Crystal & System & Theory & Remark & Monolayer thickness (top atom of the uncoated surface to top atom of the molecules, excluding H) [Å] \\
\hline
(110) face of bare tungsten & ordered monolayer of the thiol C6HF5S (R-SH → RS* + ½ H2, R = pentafluorophenyl), 4.04 molecules per nm², 2 per cell & rev-vdW-DF2 & this kind of calculation missed its lab check & 7.7 \\
bare RuAl(110) surface & ordered monolayer of the alkyne C8H6 (R-C≡CH → RCC* + ½ H2, R = phenyl), 3.99 molecules per nm², 2 per cell & rev-vdW-DF2 & this kind of calculation missed its lab check; r2SCAN+rVV10's magnetism here may be an artefact & 6.0 \\
clean rutile TiO$_{2}$ (110) surface & ordered monolayer of the carboxylic acid C3H6O2 (R-COOH → RCOO* + H*, R = ethyl, H* on a surface anion), 5.23 molecules per nm², 2 per cell & rev-vdW-DF2 & this kind of calculation missed its lab check; sensitive to the slab's thickness; not every molecule is bonded to the surface; protons moved, so the layer isn't quite the equation's product & 4.3 \\
(110) face of bare molybdenum & ordered monolayer of the phosphonic acid C7H9O3P (R-PO(OH)2 → RPO3H* + ½ H2, R = benzyl), 3.58 molecules per nm², 1 per cell & rev-vdW-DF2 & this kind of calculation missed its lab check & 7.0 \\
wurtzite ZnO, clean (10$\bar{1}$0) surface & ordered monolayer of the phosphonic acid C2H7O3P (R-PO(OH)2 → RPO3H* + H*, R = ethyl, H* on a surface anion), 2.39 molecules per nm², 2 per cell & rev-vdW-DF2 & this kind of calculation missed its lab check; protons moved, so the layer isn't quite the equation's product & 4.3 \\
(0001) face of bare cobalt & ordered monolayer of the phosphonic acid C12H11O3P (R-PO(OH)2 → RPO3H* + ½ H2, R = biphenyl-4-yl), 4.76 molecules per nm², 2 per cell & rev-vdW-DF2 & this kind of calculation missed its lab check & 11.5 \\
bare rutile SnO2(110) & ordered monolayer of the sulfonic acid C10H5F17O3S (R-SO3H → RSO3* + H*, R = 1H,1H,2H,2H-perfluorodecyl, H* on a surface anion), 2.33 molecules per nm², 1 per cell & rev-vdW-DF2 & this kind of calculation missed its lab check; sensitive to the slab's thickness & 10.0 \\
Si(111), with one OH on each top Si atom & ordered monolayer of the aminosilane C12H29NSi (O-H* + R-SiMe2(NMe2) → O-SiMe2R* + HNMe2, R = octyl), 2.23 molecules per nm², 2 per cell & rev-vdW-DF2 & this kind of calculation missed its lab check & 7.8 \\
bare MgO(100) surface & ordered monolayer of the thiol C4H10S (R-SH → RS* + H*, R = butyl, H* on a surface anion), 4.55 molecules per nm², 2 per cell & rev-vdW-DF2 & this kind of calculation missed its lab check; protons moved, so the layer isn't quite the equation's product & 6.9 \\
bare GaN(10$\bar{1}$0) surface & ordered monolayer of the phosphonic acid C6H7O3P (R-PO(OH)2 → RPO3H* + H*, R = phenyl, H* on a surface anion), 3.04 molecules per nm², 1 per cell & rev-vdW-DF2 & this kind of calculation missed its lab check; protons moved, so the layer isn't quite the equation's product & 6.7 \\
bare ZrN(100) surface & ordered monolayer of the amine C18H39N (R-NH2 → RNH2*, R = octadecyl), 3.18 molecules per nm², 1 per cell & rev-vdW-DF2 & this kind of calculation missed its lab check & 14.8 \\
bare TiN(100) surface & ordered monolayer of the carboxylic acid C12H25NO2 (R-COOH → RCOO* + ½ H2, R = 11-aminoundecyl), 4.48 molecules per nm², 2 per cell & rev-vdW-DF2 & this kind of calculation missed its lab check & 14.6 \\